- AuCu8 [Immm]: r2SCAN volume per atom 12.3 Å³/atom
- SrPd2In [R-3m], neutral Pd vacancy, 32-atom cell, from the pure elements: HSE06 (remark: doubtful: it includes the strain energy of another functional's geometry) formation energy 1.32 eV
- La2O6ScY [R3], Ba on the La site (site 2 of 2), on 1 of 6 sublattice sites: LDA (remark: doubtful: the moment doesn't fit the electron count, so bands are partly filled on this k-mesh) total spin magnetic moment of the cell 0.896 Bohr magnetons, maximum local spin moment 0.159 Bohr magnetons
- Cu6NbTe8W [P-4m2]: SG4 N(E) within ~0.4 eV of EF 0.575 states/eV per atom
- Cl2F2Fr2Hg [I4/mmm]: HSE06 unit-cell edge length a 5.045 Å, lattice constant c 16.40 Å, mass per unit volume 6.012 g/cm^3, mean NN distance 2.692 Å, smallest interatomic separation 2.455 Å
- AuCu5 [Cmmm], neutral Cu monovacancy (site 1 of 3), 36-atom simulation cell, Au-rich chemical potentials: r2SCAN formation energy 0.68 eV
- Mg2NbPd3 [P4/mmm], (110) surface plane, d_slab = 4.1 Å: SG4 WF 4.03 eV
- BiNiSn6 [C2/m], (110) surface plane, d_slab = 17.1 Å: LDA calculated energy gap 0.00 eV
- Ag2Pt7 [P-31m], Ni on the Pt site (next to 6 Ag and 6 Pt), on 1 of 21 sublattice sites: PBEsol+DMFT maximum long-time d-shell magnetic moment in the paramagnetic phase 0.759 Bohr magnetons, largest instantaneous d-shell moment m_inst 1.047 Bohr magnetons
- S5SiY6 [C2/m], Se on the S site (site 2 of 3), dopant: Se, 5%: PBEsol N(E) within ~0.4 eV of EF 0.377 states/eV per atom
- Lu2Si2O7 (lutetium pyrosilicate) [P4_12_12], neutral Si monovacancy, pure-element reservoirs, 44-atom supercell: SevenNet-0+D3(BJ) (machine-learned potential) formation energy 12.18 eV
- In3Y [C2/m], neutral In on the Y site (site 2 of 2), 36 atoms per supercell: r2SCAN+rVV10 N(E) within ~0.4 eV of EF 0.391 states/eV per atom